Computed values

Calculations on chalcopyrite CuBSe₂ (space group #122) with GLLB-SC yield a calculated VBM–CBM gap of 2.7 eV.
Calculations on HfTi₃C₂N₂ (space group #47) with GGA-PBEsol (remark: without LO-TO splitting) yield a highest-frequency Γ mode without LO–TO splitting of 719 cm⁻¹.
With r²SCAN, we obtain for Zn₈S₅Se₂Te (space group #156) ((0001) in-plane biaxial strain of -1.5%) a mean atomic volume of 21 A^3/atom.
With r2SCAN+D3(BJ)-ATM, we obtain for C6H5I2N (space group P212121) (+2% biaxial strain in the (010) plane, other dimensions held) a calculated VBM–CBM gap of 3.0 eV.
Calculations on Ag6SnSO8 (space group I41/amd) (-1% biaxial strain in the (110) plane) with r²SCAN yield an energy relative to the unstrained structure of 0.857 meV/atom and a mean biaxial stress (tension positive) of -0.795 GPa.
With PET-OMat-S (machine-learned potential), we obtain for MnTiCu (space group P4/nmm) a mean atomic volume of 14 A^3/atom.
With PET-MAD-S 1.6 (machine-learned potential), we obtain for Mg₃BN₃ (magnesium boron nitride) (space group #123) a compression modulus of 118 GPa.
With HSE06+BSE, we obtain for paraelectric lithium niobate a binding energy of the lowest Q = 0 exciton of 0.431 eV and a BSE refractive index at 589 nm of 2.532. Experimentally, LiNbO3 (R3c) has a refractive index of 2.3 (at 515 nm).
With DD-RSH-CAM, we obtain for hexachlorobenzene (C₆Cl₆) a calculated VBM–CBM gap of 6.5 eV.
Calculations on Zr₄C₂NO (space group #2) with GGA-PBEsol yield a mean atomic volume of 12 A^3/atom.
With SOGGA, we obtain for intermetallic Hf₂FeNi₉ (space group #123) a total magnetic moment per atom of 0.4 μ_B/atom.
With MACE-MPA-0 (machine-learned potential), we obtain for B₄As₃P (space group #215) a mean atomic volume of 13 A^3/atom.
Calculations on intermetallic W₃Ru₄Ti (space group #139) with HSE yield a calculated VBM–CBM gap of 0.0 eV.
With r²SCAN, we obtain for InCo2AsP (space group Fmm2) (on the lattice of MgCo2AsP) an average DOS within approximately ±0.2 eV of the Fermi level of 0.695 states/eV per atom.
With GGA-PBEsol, we obtain for yttrium copper hafnium nitride (YCuHf₂N₄) (space group #63) a lattice parameter a of 3.218 angstrom, a length of lattice vector b of 10.65 angstrom, a c-axis lattice parameter of 11.01 angstrom, a crystallographic density Dx of 9.957 g/cm³ and a nearest-neighbor distance averaged over all atoms of 2.075 angstrom.
With HSE06+D3(BJ), we obtain for NbPt₄Se₈Te₂ (space group #156) ((0001) in-plane biaxial strain of +0.8%) a calculated VBM–CBM gap of 0.0 eV.
With r²SCAN, we obtain for Nb3VO8 (space group Pmmm) (-2.4% uniaxial strain along [100]) an average DOS within approximately ±0.4 eV of the Fermi level of 0.375 states/eV per atom, a degree of spin polarisation around EF of 42.94 %, a largest local spin magnetic moment μ_spin of 1.939 μB, an energy relative to the unstrained structure of 5.123 meV/atom and a uniaxial stress (tension positive) of -5.508 GPa.
With GGA-PBEsol, we obtain for La₂Cu₄GeSb₃ (space group #115) an enthalpy of formation of -0.6 eV atom⁻¹.
With M06-SX, we obtain for Hg₂SiTe₄ (space group #1) (remark: doubtful: it includes the strain energy of another functional's geometry) an energy relative to the ordered I4̄ structure of 36.26 meV/atom.
Calculations on lithium calcium germanide (Li₂CaGe) (space group #225) with GGA-PBEsol yield an enthalpy of formation of -0.5 eV atom⁻¹.
Calculations on silver bismuth selenide (Ag₃BiSe₄) (space group #121) ((001) in-plane biaxial strain of +1.2%) with r²SCAN yield a lattice parameter a of 6.177 angstrom, a c-axis lattice parameter of 11.90 angstrom, a crystallographic density Dx of 6.205 g/cm³, a nearest-neighbor distance averaged over all atoms of 2.628 angstrom, a shortest Se–neighbor distance in the first coordination shell of 2.613 angstrom and a longest center-to-vertex distance in the Se coordination polyhedron of 2.716 angstrom.
Calculations on scandium nickel indium oxide (Sc₂NiInO₆) (space group #146) with r²SCAN yield a mean atomic volume of 11 A^3/atom.
Calculations on Nb₂O₅ (niobium pentoxide) (space group #62) with MGGAC (remark: doubtful) yield a hole effective mass (harmonic mean over directions) of 3.275 m_e.
With GGA-PBEsol, we obtain for intermetallic Mn₂Co₄AlSn (space group #166) a mean atomic volume of 12 A^3/atom.
Calculations on Fe2AgGa3 (space group P4/mmm) (spins ferromagnetic) with GGA-PBEsol yield a mean atomic volume of 13 A^3/atom.
With TM, we obtain for Pd2NiSn (space group P4/mmm) an enthalpy of formation of -0.4 eV atom⁻¹.
With r2SCAN+rVV10+SOC, we obtain for C₆H₁₈F₂N₂Pd (space group #12) a mean atomic volume of 7 A^3/atom.
Calculations on BaLuCuAlO₅ (space group #99) (using the BaLuCuFeO₅ cell parameters) with rSCAN yield an average DOS within approximately ±0.2 eV of the Fermi level of 0.086 states/eV per atom.
With PET-OMat-S (machine-learned potential), we obtain for potassium zinc cadmium arsenide (K₂ZnCdAs₂) (space group #115) a c44 of 9.97 GPa, a polycrystalline Poisson's ratio ν (Hill average) of 0.268, a longitudinal sound velocity vl (polycrystalline) of 3.163 km/s, an aggregate shear-wave velocity VS of 1.781 km/s and an elastic-constant Debye temperature TD of 196.5 K.
Calculations on sodium iron hafnium telluride (NaFeHfTe₄) (space group #8) with SevenNet-0 (machine-learned potential) yield a polycrystalline shear modulus in the Voigt-Reuss-Hill approximation of 9.36 GPa, an E_VRH of 25.07 GPa, a polycrystalline Poisson's ratio ν (Hill average) of 0.339, a longitudinal sound velocity vl (polycrystalline) of 2.433 km/s, an aggregate shear-wave velocity VS of 1.200 km/s and an elastic-constant Debye temperature TD of 132.1 K.
With SCAN, we obtain for alpha-tantalum hemicarbide ((101̄0) in-plane biaxial strain of -3%) (remark: doubtful) a mean Fermi speed of 4.438 10⁵ m/s.
Calculations on CaGeTe2 (space group P4/mmm) with PET-OMAD-S (machine-learned potential) yield an enthalpy of formation of -0.8 eV atom⁻¹.